compound & space group & system & theory & remark & result & experimental value \\
\hline
tetragonal ZrGe2O6 & P42/mnm, tetragonal & temperature: 300 & Boltzmann equation in r²SCAN+rVV10 & - & average κL at 300 K (BTE, r2SCAN) 9.76 W m-1 K-1; lattice contribution to the thermal conductivity along the least conducting axis at 300 K, calculated by solving the BTE with the r²SCAN functional 9.10 W m-1 K-1; ratio of κL in the most conductive direction to that in the least conductive at 300 K (Boltzmann transport, r²SCAN) 1.22; mean relative spectral width of the phonon modes at 300 K from Boltzmann transport theory at the r²SCAN level 2.20 %; coherence fraction κC/(κP + κC) at 300 K from r2SCAN BTE calculations 8.00 % & - \\
monoclinic ZrSnO4 & P2/c, monoclinic & temperature: 300 & Boltzmann equation in r²SCAN & - & average κL at 300 K (BTE, r2SCAN) 12.39 W m-1 K-1; lowest directional κL at 300 K (r2SCAN) 10.0 W m-1 K-1; ratio of κL in the most conductive direction to that in the least conductive at 300 K (Boltzmann transport, r²SCAN) 1.41; mean relative spectral width of the phonon modes at 300 K from Boltzmann transport theory at the r²SCAN level 1.35 %; coherence fraction κC/(κP + κC) at 300 K from r2SCAN BTE calculations 3.08 % & - \\
monoclinic Sr2PdO3 & C2/c, monoclinic & temperature: 300, grain: 20 & Boltzmann equation in r²SCAN & - & average κL at 300 K (BTE, r2SCAN) 2.08 W m-1 K-1; lattice contribution to the thermal conductivity along the least conducting axis at 300 K, calculated by solving the BTE with the r²SCAN functional 1.83 W m-1 K-1; ratio of κL in the most conductive direction to that in the least conductive at 300 K (Boltzmann transport, r²SCAN) 1.26; mean relative spectral width of the phonon modes at 300 K from Boltzmann transport theory at the r²SCAN level 5.41 %; coherence fraction κC/(κP + κC) at 300 K from r2SCAN BTE calculations 18.57 %; average lattice thermal conductivity at 300 K for a grain size of 20 nm (r2SCAN) 1.63 W m-1 K-1 & - \\
orthorhombic CdAlSbS & Pmn21, orthorhombic & temperature: 300 & Boltzmann equation in r²SCAN+rVV10 & - & average κL at 300 K (BTE, r2SCAN) 8.12 W m-1 K-1; lattice contribution to the thermal conductivity along the least conducting axis at 300 K, calculated by solving the BTE with the r²SCAN functional 6.48 W m-1 K-1; ratio of κL in the most conductive direction to that in the least conductive at 300 K (Boltzmann transport, r²SCAN) 1.49; mean relative spectral width of the phonon modes at 300 K from Boltzmann transport theory at the r²SCAN level 1.16 %; coherence fraction κC/(κP + κC) at 300 K from r2SCAN BTE calculations 0.56 % & - \\
α-silver gallate & - & temperature: 300 & Boltzmann equation in r²SCAN & - & average κL at 300 K (BTE, r2SCAN) 23.32 W m-1 K-1; lowest directional κL at 300 K (r2SCAN) 20.56 W m-1 K-1; maximum-to-minimum directional phonon thermal conductivity ratio at 300 K from the r²SCAN functional 1.4; mean phonon Γ/ω (r2SCAN, 300 K) 1.5 %; coherence fraction κC/(κP + κC) at 300 K from r2SCAN BTE calculations 0.73 % & - \\
triclinic InAsSe & P-1, triclinic & temperature: 300 & Boltzmann equation in r²SCAN+rVV10 & - & average κL at 300 K (BTE, r2SCAN) 2.77 W m-1 K-1; lattice contribution to the thermal conductivity along the least conducting axis at 300 K, calculated by solving the BTE with the r²SCAN functional 0.82 W m-1 K-1; ratio of κL in the most conductive direction to that in the least conductive at 300 K (Boltzmann transport, r²SCAN) 4.67; mean relative spectral width of the phonon modes at 300 K from Boltzmann transport theory at the r²SCAN level 1.00 %; coherence fraction κC/(κP + κC) at 300 K from r2SCAN BTE calculations 4.00 % & - \\
rhombohedral ordered SnTe0.875Se0.125 & R3m, rhombohedral & temperature: 300 & Boltzmann equation in r²SCAN & without scattering by electrons & average κL at 300 K (BTE, r2SCAN) 1.25 W m-1 K-1; lattice contribution to the thermal conductivity along the least conducting axis at 300 K, calculated by solving the BTE with the r²SCAN functional 1.13 W m-1 K-1; ratio of κL in the most conductive direction to that in the least conductive at 300 K (Boltzmann transport, r²SCAN) 1.16 & - \\
monoclinic Zr3Te4S2 & C2/m, monoclinic & temperature: 300 & Boltzmann equation in r²SCAN+rVV10 & without scattering by electrons; metallic, and in good metals electrons carry most of the heat; the lattice part leaves out scattering by electrons, so may be too high & average κL at 300 K (BTE, r2SCAN) 4.72 W m-1 K-1; smallest principal value of the lattice thermal conductivity tensor at 300 K from r²SCAN with van der Waals interactions 1.10 W m-1 K-1; ratio of κL in the most conductive direction to that in the least conductive at 300 K (Boltzmann transport, r²SCAN) 7.22 & - \\
orthorhombic MgGa2SiN4 & Pmn21, orthorhombic & temperature: 300, grain: 20 & Boltzmann equation in r²SCAN & - & average κL at 300 K (BTE, r2SCAN) 74.52 W m-1 K-1; lattice contribution to the thermal conductivity along the least conducting axis at 300 K, calculated by solving the BTE with the r²SCAN functional 69.15 W m-1 K-1; ratio of κL in the most conductive direction to that in the least conductive at 300 K (Boltzmann transport, r²SCAN) 1.14; mean relative spectral width of the phonon modes at 300 K from Boltzmann transport theory at the r²SCAN level 0.41 %; coherence fraction κC/(κP + κC) at 300 K from r2SCAN BTE calculations 0.26 %; average lattice thermal conductivity at 300 K for a grain size of 20 nm (r2SCAN) 8.5 W m-1 K-1 & - \\
Ge2Te3 & C2/m & temperature: 300 & Boltzmann equation in r²SCAN+rVV10 & - & average κL at 300 K (BTE, r2SCAN) 0.54 W m-1 K-1; lattice contribution to the thermal conductivity along the least conducting axis at 300 K, calculated by solving the BTE with the r²SCAN functional 0.32 W m-1 K-1; κL,max/κL,min (r2SCAN+vdW, 300 K) 2.01; mean phonon Γ/ω (r2SCAN+vdW, 300 K) 2.8 %; coherence fraction κC/(κP + κC) at 300 K from r2SCAN BTE calculations 12.97 % & - \\
orthorhombic Ag2CdGeS4 & Pna21, orthorhombic & - & Boltzmann equation in r²SCAN & - & average κL at 300 K (BTE, r2SCAN) 0.49 W m-1 K-1; lattice contribution to the thermal conductivity along the least conducting axis at 300 K, calculated by solving the BTE with the r²SCAN functional 0.45 W m-1 K-1; ratio of κL in the most conductive direction to that in the least conductive at 300 K (Boltzmann transport, r²SCAN) 1.18; mean relative spectral width of the phonon modes at 300 K from Boltzmann transport theory at the r²SCAN level 5.51 %; coherence fraction κC/(κP + κC) at 300 K from r2SCAN BTE calculations 31.67 % & - \\
ZnInAlTe4 & I-4 & temperature: 300 & Boltzmann equation in r²SCAN & - & average κL at 300 K (BTE, r2SCAN) 4.46 W m-1 K-1; lowest directional κL at 300 K (r2SCAN) 4.05 W m-1 K-1; maximum-to-minimum directional phonon thermal conductivity ratio at 300 K from the r²SCAN functional 1.15; mean phonon Γ/ω (r2SCAN, 300 K) 0.9 %; coherence fraction κC/(κP + κC) at 300 K from r2SCAN BTE calculations 0.93 % & - \\
orthorhombic ordered Mg0.75Cd0.25S & Pmn21, orthorhombic & temperature: 300, grain: 20 & Boltzmann equation in r²SCAN & - & average κL at 300 K (BTE, r2SCAN) 8.67 W m-1 K-1; lattice contribution to the thermal conductivity along the least conducting axis at 300 K, calculated by solving the BTE with the r²SCAN functional 7.62 W m-1 K-1; ratio of κL in the most conductive direction to that in the least conductive at 300 K (Boltzmann transport, r²SCAN) 1.22; mean relative spectral width of the phonon modes at 300 K from Boltzmann transport theory at the r²SCAN level 1.03 %; coherence fraction κC/(κP + κC) at 300 K from r2SCAN BTE calculations 2.26 %; average lattice thermal conductivity at 300 K for a grain size of 20 nm (r2SCAN) 2.53 W m-1 K-1 & - \\
chalcopyrite copper aluminium disulphide & I-42d, tetragonal & - & Boltzmann equation in r²SCAN & - & average κL at 300 K (BTE, r2SCAN) 7.05 W m-1 K-1; lattice contribution to the thermal conductivity along the least conducting axis at 300 K, calculated by solving the BTE with the r²SCAN functional 6.90 W m-1 K-1; ratio of κL in the most conductive direction to that in the least conductive at 300 K (Boltzmann transport, r²SCAN) 1.03; mean relative spectral width of the phonon modes at 300 K from Boltzmann transport theory at the r²SCAN level 2.39 %; coherence fraction κC/(κP + κC) at 300 K from r2SCAN BTE calculations 1.81 % & - \\
brownmillerite Sr2In2O5 & Ima2 & - & Boltzmann equation in r²SCAN & - & average κL at 300 K (BTE, r2SCAN) 2.50 W m-1 K-1; lattice contribution to the thermal conductivity along the least conducting axis at 300 K, calculated by solving the BTE with the r²SCAN functional 2.39 W m-1 K-1; ratio of κL in the most conductive direction to that in the least conductive at 300 K (Boltzmann transport, r²SCAN) 1.09; mean relative spectral width of the phonon modes at 300 K from Boltzmann transport theory at the r²SCAN level 4.05 %; coherence fraction κC/(κP + κC) at 300 K from r2SCAN BTE calculations 18.55 % & - \\
tetragonal AgZn2InS4 & I-4, tetragonal & temperature: 300 & Boltzmann equation in r²SCAN & - & average κL at 300 K (BTE, r2SCAN) 4.03 W m-1 K-1; lattice contribution to the thermal conductivity along the least conducting axis at 300 K, calculated by solving the BTE with the r²SCAN functional 3.54 W m-1 K-1; ratio of κL in the most conductive direction to that in the least conductive at 300 K (Boltzmann transport, r²SCAN) 1.20; mean relative spectral width of the phonon modes at 300 K from Boltzmann transport theory at the r²SCAN level 1.50 %; coherence fraction κC/(κP + κC) at 300 K from r2SCAN BTE calculations 2.25 % & - \\
tetragonal ScIn3S6 & I41/amd, tetragonal & temperature: 300 & Boltzmann equation in r²SCAN & - & average κL at 300 K (BTE, r2SCAN) 2.25 W m-1 K-1; ratio of κL in the most conductive direction to that in the least conductive at 300 K (Boltzmann transport, r²SCAN) 1.01; mean phonon Γ/ω (r2SCAN, 300 K) 2.7 %; coherence fraction κC/(κP + κC) at 300 K from r2SCAN BTE calculations 13.17 % & - \\
trigonal ordered Ge0.5Si0.5O2 & P3121, trigonal & temperature: 300 & Boltzmann equation in r²SCAN & - & average κL at 300 K (BTE, r2SCAN) 6.34 W m-1 K-1; lattice contribution to the thermal conductivity along the least conducting axis at 300 K, calculated by solving the BTE with the r²SCAN functional 4.77 W m-1 K-1; ratio of κL in the most conductive direction to that in the least conductive at 300 K (Boltzmann transport, r²SCAN) 1.99; mean relative spectral width of the phonon modes at 300 K from Boltzmann transport theory at the r²SCAN level 1.56 %; coherence fraction κC/(κP + κC) at 300 K from r2SCAN BTE calculations 5.82 % & - \\
Y4Zr3O12 & P1 & temperature: 300 & Boltzmann equation in r²SCAN & - & average κL at 300 K (BTE, r2SCAN) 3.20 W m-1 K-1; lattice contribution to the thermal conductivity along the least conducting axis at 300 K, calculated by solving the BTE with the r²SCAN functional 2.79 W m-1 K-1; ratio of κL in the most conductive direction to that in the least conductive at 300 K (Boltzmann transport, r²SCAN) 1.32; mean phonon Γ/ω (r2SCAN, 300 K) 3.1 %; coherence fraction κC/(κP + κC) at 300 K from r2SCAN BTE calculations 20.70 % & - \\
kesterite copper magnesium tin sulfide & - & temperature: 300 & Boltzmann equation in r²SCAN+rVV10 & - & average κL at 300 K (BTE, r2SCAN) 6.76 W m-1 K-1; smallest principal value of the lattice thermal conductivity tensor at 300 K from r²SCAN with van der Waals interactions 6.37 W m-1 K-1; κL,max/κL,min (r2SCAN+vdW, 300 K) 1.09; mean phonon Γ/ω (r2SCAN+vdW, 300 K) 3.2 %; coherence fraction κC/(κP + κC) at 300 K from r2SCAN BTE calculations 2.12 % & - \\
tetragonal ordered Mg0.75Zn0.25Te & I-42m, tetragonal & temperature: 300 & Boltzmann equation in r²SCAN & - & average κL at 300 K (BTE, r2SCAN) 12.06 W m-1 K-1; lattice contribution to the thermal conductivity along the least conducting axis at 300 K, calculated by solving the BTE with the r²SCAN functional 11.90 W m-1 K-1; ratio of κL in the most conductive direction to that in the least conductive at 300 K (Boltzmann transport, r²SCAN) 1.02; mean relative spectral width of the phonon modes at 300 K from Boltzmann transport theory at the r²SCAN level 0.94 %; coherence fraction κC/(κP + κC) at 300 K from r2SCAN BTE calculations 0.73 % & - \\
tetragonal Ca2PbSiN4 & I-42m, tetragonal & - & Boltzmann equation in r²SCAN & without scattering by electrons & average κL at 300 K (BTE, r2SCAN) 10.70 W m-1 K-1 & - \\
monoclinic Ho2C2Te & C2/c, monoclinic & temperature: 300, grain: 1 & Boltzmann equation in r²SCAN & without scattering by electrons; metallic, and in good metals electrons carry most of the heat; the lattice part leaves out scattering by electrons, so may be too high & average κL at 300 K (BTE, r2SCAN) 2.21 W m-1 K-1; lattice contribution to the thermal conductivity along the least conducting axis at 300 K, calculated by solving the BTE with the r²SCAN functional 1.80 W m-1 K-1; ratio of κL in the most conductive direction to that in the least conductive at 300 K (Boltzmann transport, r²SCAN) 1.53; orientationally averaged lattice thermal conductivity κ_lat for 1 nm grains at 300 K from the Boltzmann transport equation with r2SCAN 0.443 W m-1 K-1 & - \\
zinc-blende cadmium(II) selenide & F-43m, cubic & temperature: 300 & Boltzmann equation in r²SCAN+rVV10 & - & average κL at 300 K (BTE, r2SCAN) 7.10 W m-1 K-1; lattice contribution to the thermal conductivity along the least conducting axis at 300 K, calculated by solving the BTE with the r²SCAN functional 7.10 W m-1 K-1; ratio of κL in the most conductive direction to that in the least conductive at 300 K (Boltzmann transport, r²SCAN) 1.00; mean phonon Γ/ω (r2SCAN+vdW, 300 K) 2.6 %; wave-like tunneling fraction of the lattice thermal conductivity at 300 K from r2SCAN with van der Waals corrections 1.75 % & CdSe (P63mc): thermal conductivity = 0.063 W/(cm K), or 6.3 W/(m K) (300 K) \\